HISS run on interstitial O near SiO₂-covered polar faces of Al₀.₂₅Ga₀.₇₅N, 0.4 Å into the amorphous SiO2 from interface 2, the N face, (000-1), of Al0.25Ga0.75N against SiO2, bonded to 1 N + 1 Si at charge +1, bonded to 1 Al + 1 Ga + 1 Si at charge -2 (remark: one site in one model; not converged with the cell's size; the same calculation in HSE06 missed its lab check) finished: transition level above valence band of Al0.25Ga0.75N (0/-2) = 3.56 eV
HSE run on V_Al near the Si₃N₄/Al₀.₂₅Ga₀.₇₅N interface on the polar faces of Al₀.₂₅Ga₀.₇₅N, 5.8 Å into the Al₀.₂₅Ga₀.₇₅N from interface 1, the metal face, (0001), of Al₀.₂₅Ga₀.₇₅N against Si₃N₄, site bonded to 4 N (remark: one site in one model; a metastable level; the defect moves or rebonds away from this site; this method missed its lab check) finished: transition level above valence band of Al0.25Ga0.75N (+3/+2) = 1.18 eV, transition level below conduction band of Al0.25Ga0.75N (+3/+2) = 2.54 eV, transition level above valence band of amorphous Si3N4 (+3/+2) = 0.36 eV, transition level below conduction band of amorphous Si3N4 (+3/+2) = 4.09 eV, transition level above valence band of Al0.25Ga0.75N (+2/+1) = 1.03 eV, transition level below conduction band of Al0.25Ga0.75N (+2/+1) = 2.69 eV
HSE run on nitrogen vacancy near the Al₂O₃/Al₀.₂₅Ga₀.₇₅N(0001) interface, 6.1 Å into Al₀.₂₅Ga₀.₇₅N from interface 2, N-polarity (000-1) face of Al₀.₂₅Ga₀.₇₅N touching Al₂O₃, 4 bonds to Ga (remark: one site in one model; this method missed its lab check) finished: transition level above valence band of Al0.25Ga0.75N (+1/-1) = 3.38 eV, transition level below conduction band of Al0.25Ga0.75N (+1/-1) = 0.34 eV, transition level above valence band of amorphous Al2O3 (+1/-1) = 4.43 eV, transition level below conduction band of amorphous Al2O3 (+1/-1) = 1.01 eV